compound & symmetry & functional & result \\
\hline
rhombohedral Sc$_{4}$Pt$_{3}$Au & R$\bar{3}$m & r2SCAN & intraband plasma frequency 5.41 eV; Fermi velocity v$_{F}$ (rms) 6.37 ×10⁵ m/s; electrical resistivity times electron MFP 11.4 ×10⁻¹⁶ Ω m²; plasma frequency along the direction where it is lowest 5.35 eV; highest plasma frequency ω$_{p}$ in any direction 5.45 eV; resistivity–mean free path product along the best axis 11.3 ×10⁻¹⁶ Ω m² \\
monoclinic Ba$_{2}$Mg$_{3}$Ag$_{2}$ & C2/m & r2SCAN & intraband plasma frequency 3.67 eV; Fermi velocity v$_{F}$ (rms) 5.14 ×10⁵ m/s; electrical resistivity times electron MFP 20.4 ×10⁻¹⁶ Ω m²; plasma frequency along the direction where it is lowest 3.01 eV; highest plasma frequency ω$_{p}$ in any direction 3.97 eV; resistivity–mean free path product along the best axis 16.8 ×10⁻¹⁶ Ω m² \\
orthorhombic CaIrZn$_{4}$ & Pmma & r2SCAN & intraband plasma frequency 3.85 eV; Fermi velocity v$_{F}$ (rms) 5.40 ×10⁵ m/s; electrical resistivity times electron MFP 19.0 ×10⁻¹⁶ Ω m²; plasma frequency along the direction where it is lowest 3.04 eV; highest plasma frequency ω$_{p}$ in any direction 4.88 eV; resistivity–mean free path product along the best axis 11.8 ×10⁻¹⁶ Ω m² \\
orthorhombic BaLa$_{5}$Zn$_{6}$ & Cmmm & r2SCAN & intraband plasma frequency 3.58 eV; Fermi velocity v$_{F}$ (rms) 3.90 ×10⁵ m/s; electrical resistivity times electron MFP 17.2 ×10⁻¹⁶ Ω m²; plasma frequency along the direction where it is lowest 3.34 eV; highest plasma frequency ω$_{p}$ in any direction 3.83 eV; resistivity–mean free path product along the best axis 15.7 ×10⁻¹⁶ Ω m² \\
tetragonal CaYIrAg & P4mm & r2SCAN & intraband plasma frequency 5.10 eV; Fermi velocity v$_{F}$ (rms) 6.41 ×10⁵ m/s; electrical resistivity times electron MFP 13.1 ×10⁻¹⁶ Ω m²; plasma frequency along the direction where it is lowest 4.86 eV; highest plasma frequency ω$_{p}$ in any direction 5.56 eV; resistivity–mean free path product along the best axis 11.5 ×10⁻¹⁶ Ω m² \\
tetragonal Pd$_{9}$Cu$_{2}$In & P4/mmm & r2SCAN & intraband plasma frequency 4.56 eV; Fermi velocity v$_{F}$ (rms) 3.51 ×10⁵ m/s; electrical resistivity times electron MFP 10.6 ×10⁻¹⁶ Ω m²; plasma frequency along the direction where it is lowest 3.96 eV; highest plasma frequency ω$_{p}$ in any direction 4.83 eV; resistivity–mean free path product along the best axis 9.46 ×10⁻¹⁶ Ω m² \\
monoclinic Mg$_{3}$InGa$_{3}$ & C2/m & r2SCAN & intraband plasma frequency 4.36 eV; Fermi velocity v$_{F}$ (rms) 6.58 ×10⁵ m/s; electrical resistivity times electron MFP 18.1 ×10⁻¹⁶ Ω m²; plasma frequency along the direction where it is lowest 3.69 eV; highest plasma frequency ω$_{p}$ in any direction 5.05 eV; resistivity–mean free path product along the best axis 14.0 ×10⁻¹⁶ Ω m² \\
Mn3Se2S2 & P-1 & r2SCAN & intraband plasma frequency 1.21 eV; Fermi velocity v$_{F}$ (rms) 2.88 ×10⁵ m/s; electrical resistivity times electron MFP 103 ×10⁻¹⁶ Ω m²; plasma frequency along the direction where it is lowest 0.77 eV; highest plasma frequency ω$_{p}$ in any direction 1.65 eV; resistivity–mean free path product along the best axis 65.6 ×10⁻¹⁶ Ω m² \\
YMgPtAg & F-43m & r2SCAN & intraband plasma frequency 6.16 eV; Fermi velocity v$_{F}$ (rms) 6.89 ×10⁵ m/s; electrical resistivity times electron MFP 9.50 ×10⁻¹⁶ Ω m² \\
trigonal SrYbZn$_{2}$O$_{2}$S$_{2}$ & P3m1 & r2SCAN & intraband plasma frequency 0.85 eV; Fermi velocity v$_{F}$ (rms) 1.55 ×10⁵ m/s; electrical resistivity times electron MFP 250 ×10⁻¹⁶ Ω m²; plasma frequency along the direction where it is lowest 0.46 eV; highest plasma frequency ω$_{p}$ in any direction 0.98 eV; resistivity–mean free path product along the best axis 181 ×10⁻¹⁶ Ω m² \\
Sc2MnIr5B2 & P4/mbm & r2SCAN & intraband plasma frequency 2.06 eV; Fermi velocity v$_{F}$ (rms) 2.78 ×10⁵ m/s; electrical resistivity times electron MFP 35.1 ×10⁻¹⁶ Ω m²; plasma frequency along the direction where it is lowest 1.63 eV; highest plasma frequency ω$_{p}$ in any direction 2.73 eV; resistivity–mean free path product along the best axis 19.2 ×10⁻¹⁶ Ω m² \\
monoclinic Au$_{2}$GaBi$_{2}$ & C2/m & r2SCAN & intraband plasma frequency 5.08 eV; Fermi velocity v$_{F}$ (rms) 7.53 ×10⁵ m/s; electrical resistivity times electron MFP 15.6 ×10⁻¹⁶ Ω m²; plasma frequency along the direction where it is lowest 4.21 eV; highest plasma frequency ω$_{p}$ in any direction 6.33 eV; resistivity–mean free path product along the best axis 10.7 ×10⁻¹⁶ Ω m² \\
tetragonal TiGeSb & P4/nmm & r2SCAN & intraband plasma frequency 4.04 eV; Fermi velocity v$_{F}$ (rms) 5.38 ×10⁵ m/s; electrical resistivity times electron MFP 17.2 ×10⁻¹⁶ Ω m²; plasma frequency along the direction where it is lowest 2.34 eV; highest plasma frequency ω$_{p}$ in any direction 4.66 eV; resistivity–mean free path product along the best axis 13.0 ×10⁻¹⁶ Ω m² \\
orthorhombic Dy$_{2}$Ru$_{3}$Ga$_{9}$ & Cmcm & r2SCAN & intraband plasma frequency 2.39 eV; Fermi velocity v$_{F}$ (rms) 2.88 ×10⁵ m/s; electrical resistivity times electron MFP 27.4 ×10⁻¹⁶ Ω m²; plasma frequency along the direction where it is lowest 2.12 eV; highest plasma frequency ω$_{p}$ in any direction 2.51 eV; resistivity–mean free path product along the best axis 24.6 ×10⁻¹⁶ Ω m² \\
monoclinic Sr$_{2}$PdIn$_{2}$ & C2/m & r2SCAN & intraband plasma frequency 3.31 eV; Fermi velocity v$_{F}$ (rms) 4.85 ×10⁵ m/s; electrical resistivity times electron MFP 23.7 ×10⁻¹⁶ Ω m²; plasma frequency along the direction where it is lowest 1.82 eV; highest plasma frequency ω$_{p}$ in any direction 4.71 eV; resistivity–mean free path product along the best axis 12.7 ×10⁻¹⁶ Ω m² \\
hexagonal Hf$_{6}$PtSn$_{2}$ & P$\bar{6}$2m & r2SCAN & intraband plasma frequency 4.10 eV; Fermi velocity v$_{F}$ (rms) 4.81 ×10⁵ m/s; electrical resistivity times electron MFP 14.2 ×10⁻¹⁶ Ω m²; plasma frequency along the direction where it is lowest 2.03 eV; highest plasma frequency ω$_{p}$ in any direction 6.49 eV; resistivity–mean free path product along the best axis 5.78 ×10⁻¹⁶ Ω m² \\
YSc3Zn2 & Pmc21 & r2SCAN & intraband plasma frequency 1.45 eV; Fermi velocity v$_{F}$ (rms) 1.97 ×10⁵ m/s; electrical resistivity times electron MFP 51.1 ×10⁻¹⁶ Ω m²; plasma frequency along the direction where it is lowest 1.41 eV; highest plasma frequency ω$_{p}$ in any direction 1.52 eV; resistivity–mean free path product along the best axis 45.5 ×10⁻¹⁶ Ω m² \\
orthorhombic Pd$_{4}$Cu$_{5}$ & Immm & r2SCAN & intraband plasma frequency 6.00 eV; Fermi velocity v$_{F}$ (rms) 7.22 ×10⁵ m/s; electrical resistivity times electron MFP 10.4 ×10⁻¹⁶ Ω m²; plasma frequency along the direction where it is lowest 5.55 eV; highest plasma frequency ω$_{p}$ in any direction 6.48 eV; resistivity–mean free path product along the best axis 8.46 ×10⁻¹⁶ Ω m² \\
hexagonal VCo$_{4}$Pt & P6/mmm & r2SCAN & intraband plasma frequency 4.99 eV; Fermi velocity v$_{F}$ (rms) 3.84 ×10⁵ m/s; electrical resistivity times electron MFP 9.15 ×10⁻¹⁶ Ω m²; plasma frequency along the direction where it is lowest 4.31 eV; highest plasma frequency ω$_{p}$ in any direction 5.30 eV; resistivity–mean free path product along the best axis 8.25 ×10⁻¹⁶ Ω m² \\
HfTa2Co9 & R-3m & r2SCAN & intraband plasma frequency 2.73 eV; Fermi velocity v$_{F}$ (rms) 1.82 ×10⁵ m/s; electrical resistivity times electron MFP 14.0 ×10⁻¹⁶ Ω m²; plasma frequency along the direction where it is lowest 2.54 eV; highest plasma frequency ω$_{p}$ in any direction 2.83 eV; resistivity–mean free path product along the best axis 13.1 ×10⁻¹⁶ Ω m² \\
AgInGaBi & F-43m & r2SCAN & intraband plasma frequency 4.38 eV; Fermi velocity v$_{F}$ (rms) 9.14 ×10⁵ m/s; electrical resistivity times electron MFP 25.7 ×10⁻¹⁶ Ω m² \\
tetragonal CoMnTe$_{2}$ & P$\bar{4}$m2 & r2SCAN+rVV10 & intraband plasma frequency 1.99 eV; Fermi velocity v$_{F}$ (rms) 3.33 ×10⁵ m/s; electrical resistivity times electron MFP 46.5 ×10⁻¹⁶ Ω m²; plasma frequency along the direction where it is lowest 0.59 eV; highest plasma frequency ω$_{p}$ in any direction 2.40 eV; resistivity–mean free path product along the best axis 32.3 ×10⁻¹⁶ Ω m² \\
SrMg2Zn2Ga2 & R-3m & r2SCAN & intraband plasma frequency 4.34 eV; Fermi velocity v$_{F}$ (rms) 7.93 ×10⁵ m/s; electrical resistivity times electron MFP 21.6 ×10⁻¹⁶ Ω m²; plasma frequency along the direction where it is lowest 3.01 eV; highest plasma frequency ω$_{p}$ in any direction 4.87 eV; resistivity–mean free path product along the best axis 18.1 ×10⁻¹⁶ Ω m² \\
rhombohedral Mg$_{2}$Pd$_{4}$InSn & R$\bar{3}$m & r2SCAN & intraband plasma frequency 6.58 eV; Fermi velocity v$_{F}$ (rms) 9.29 ×10⁵ m/s; electrical resistivity times electron MFP 11.2 ×10⁻¹⁶ Ω m²; plasma frequency along the direction where it is lowest 5.75 eV; highest plasma frequency ω$_{p}$ in any direction 6.96 eV; resistivity–mean free path product along the best axis 10.1 ×10⁻¹⁶ Ω m² \\